Calculated properties

Q: What does DFT (r2SCAN) give for Ti13S24 in P-1?
A: The ρλ product along the least favorable axis is 162 ×10⁻¹⁶ Ω m².

Task: estimate the r2SCAN+rVV10 result for BrMoSe$_{2}$Te$_{2}$ in P$\bar{1}$, triclinic.
Answer: cell volume per atom 28 Å³ per atom

Task: estimate the DFT (r2SCAN) result for C$_{2}$CuTi$_{4}$ in Cmcm, orthorhombic.
Answer: ρλ product along the least favorable axis 34.2 ×10⁻¹⁶ Ω m²

Q: What does DFT (r2SCAN) give for CY$_{2}$ in P6$_{3}$/mmc, hexagonal?
A: The Fermi-level density of states is 0.41 per eV per atom.

Task: estimate the r2SCAN+rVV10 result for C18H8O2S2 in P21/c.
Answer: formation energy per atom 0.0 eV atom⁻¹

Task: estimate the DFT (r2SCAN) result for ScZn$_{6}$Zr in P$\bar{6}$m2, hexagonal.
Answer: CIELAB lightness 78, CIELAB a* 0.00, b* 4 and chroma C* 4

Task: estimate the r2SCAN with spin–orbit coupling result for BiCa$_{2}$InO$_{6}$ in R$\bar{3}$, rhombohedral.
Answer: hole-band spin splitting 0.00 meV, VB spin-splitting coefficient α 0.00 eV Å, conduction-band spin splitting 0.00 meV and spin-splitting coefficient α$_{CB}$ 0.00 eV Å

Q: What does DFT (r2SCAN) give for RbTl2RuF8 in P2/m?
A: The total magnetic moment per atom is 0.0 μ_B/atom.

Task: estimate the hybrid DFT (HSE06) result for CoF$_{8}$Na$_{3}$Tl$_{3}$ in R$\bar{3}$m, rhombohedral.
Answer: calculated band gap 2.5 eV

Q: What does DFT (r2SCAN) give for Mg15Fe in P-6m2?
A: The maximum spin moment within an atomic sphere is 3.20 μ_B.

Q: What does r2SCAN+U give for Ba$_{2}$CaCuF$_{14}$Ga$_{2}$ in C2/c, monoclinic?
A: The total magnetic moment per atom is 0.1 μ_B/atom.

Task: estimate the DFT (r2SCAN) result for Ga$_{2}$S$_{2}$Se$_{2}$Zn in C2, monoclinic.
Answer: shear modulus G 29.6 GPa, elastic modulus 73.6 GPa, Poisson ratio (ν) 0.24, crystallographic density D$_{x}$ 4.48 g/cm^3, inverse volume compressibility 47.8 GPa and universal anisotropy index (5G_V/G$_{R}$ + K$_{V}$/K$_{R}$ − 6) 0.88